First-principles data

- W2Al5 (P4/mbm), neutral Al_W center, supercell of 42 atoms: GGA-PBEsol density of states within about 0.4 eV of the Fermi level 0.387 states/eV per atom
- Ca6Pd5Ag (Cmmm), neutral V_Ca center (next to 2 Ag, 6 Ca and 6 Pd), 36-atom simulation cell, with respect to the elemental phases: GGA-PBEsol defect formation energy 1.57 eV